compound, symmetry, method, density of states within about 0.2 eV of the Fermi level [states/eV per atom]
CaIrAl4Si2, P4/mmm, DFT-PBEsol, 0.201
Mo2Se, P-3m1, DFT-HSE06, 0.584
Nb4CdGaC2, P-6m2, DFT-r2SCAN, 0.384
NiCu4Ag4, I4/mmm, r2SCAN+rVV10, 0.323